DFT results

At the B2GP-PLYP-D3(BJ)//ωB97X-D3(BJ) level, the gas-phase dissociative ionization e⁻ + Hf(tBu)Cl3 → Hf(tBu)Cl2 + Cl⁺ + 2 e⁻ (remark: not checked against measurements) shows a 0 K thermochemical limit for the reaction of 18.36 eV.

At the B2GP-PLYP-D3(BJ)//ωB97X-D3(BJ) level, the gas-phase dissociative electron attachment e⁻ + PH2(NEt2) → PH2⁻ + NEt2 (remark: not checked against measurements) shows a 0 K thermochemical limit for the reaction of 1.60 eV.

According to GGA-PBEsol, S substituting for Si at the coincidence interface of tetragonal MoSi2(110) with Ti(0001) (one solute atom per 0.71 nm², matched at 4:9 surface cells, rotated by 0.1°, Ti strained by 2.8% and 2.5%) (remark: the same calculation in r2SCAN missed its lab check; an idealized interface, with no sites tried inside the Ti; a lower structure may exist; a lower, rearranged form isn't counted; the conductor would break within itself first) has a Rice-Wang change in work of separation per solute atom, solute on the Ti fracture surface (negative if embrittling) of -1.83 eV.

At the optB88-vdW//rev-vdW-DF2 level, the elementary step *SiI → *I + *Si on Mo(110) (remark: not checked against measurements) shows a ΔE of reaction with adsorbates at infinite separation of -1.25 eV.

According to r²SCAN with HSE06 band edges, aluminum-site gallium in zinc-blende aluminum arsenide (F-43m) (under the most favourable growth conditions for the dopant, Δμ_Ga = 0 eV and Δμ_Al = -0.35 eV relative to the elemental phases) (remark: not checked against measurements) has a defect formation energy of the 0 charge state for EF at the valence band edge of 0.03 eV and an E_form (EF at midgap) of 0.03 eV.

According to RPBE on rescaled PBEsol geometries, the (111) surface plane of copper (Cu) (Fm-3m) (unreconstructed surface) (remark: not checked against measurements) has a WF of 4.6 eV. Experimentally, it has a work function of 4.89 eV (fcc, single crystal, (111) face).

At the BEEF-vdW on rescaled rev-vdW-DF2 geometries level, O in place of one Cu atom 1.0 Å below the Al-terminated θ-CuAl2(001) surface (O relaxes off the site) (remark: the same calculation in rev-vdW-DF2 missed its lab check on pure metals) shows an E_sub (O from H2O(g) − H2(g), Cu to Cu(s)) of -1.10 eV.

According to rev-vdW-DF2, Al adatom layer on the (211) face of iridium (slab cell with a surface area of 1.09 nm²) has a Φ at 0.9 adsorbates per nm² of 5.33 eV, a q_Bader per adsorbate (average, 0.9 nm⁻²) of 1.54 e, a Φ at 3.7 adsorbates per nm² of 4.90 eV, a q_Bader per adsorbate (average, 3.7 nm⁻²) of 1.53 e, a Φ at 5.5 adsorbates per nm² of 4.83 eV and a q_Bader per adsorbate (average, 5.5 nm⁻²) of 1.50 e.

At the scalar-relativistic r²SCAN level, an isolated pair of neutral Mn and Te atoms (lowest electronic state found, spin-unrestricted) shows a net number of unpaired electrons at 0.8 Å of 1, a net number of unpaired electrons at 0.9 Å of 1, a net number of unpaired electrons at 1 Å of 3, a net number of unpaired electrons at 1.1 Å of 3, a net number of unpaired electrons at 1.2 Å of 3 and a net number of unpaired electrons at 1.3 Å of 5.

At the HSE level, a V_O–S complex near the a-Al2O3/bixbyite In2O3(001) interface (0.0 Å deep in bixbyite-phase In2O3, relative to interface 1) (remark: one site in one model; not checked against measurements) shows a S binding energy at fixed charge state q = 0 (free-atom reference, positive = bound) of 4.93 eV, a binding energy relative to an isolated S atom (positive when bound) with the Fermi level at the valence band maximum of bixbyite In2O3 of 0.33 eV, an energy gain on capture of a neutral S atom from vacuum (Fermi level at the gap centre of In2O3 in the bixbyite structure, positive if exothermic) of 2.93 eV and a S binding energy relative to the gas-phase atom (positive when bound, electron chemical potential at the CBM of bixbyite In2O3) of 4.93 eV.

According to r²SCAN+rVV10//rev-vdW-DF2, the elementary step Rh(CH3C(CH2)CH3)F5* → RhF5* + CH3C(CH2)CH3* over Al–Rh-terminated RhAl(110) (remark: the same calculation in rev-vdW-DF2 missed its lab check; only an estimate, as no saddle converged) has an Ea from the adsorbed reactant of 0.31 eV.

At the HSE06 on r²SCAN geometries level, an O atom (bonded to 2 In and 1 Ga; 3.87 Å from the defect) at an O vacancy (charge +2; the missing O was bonded to 3 In; nearest metals In at 2.1 Å, In at 2.2 Å, In at 2.2 Å, Zn at 3.0 Å and In at 3.2 Å) in amorphous InGaZnO4 (remark: such values missed their lab check; a learned potential made the glass) shows a NQCC C_Q for ¹⁷O of 5.94 MHz.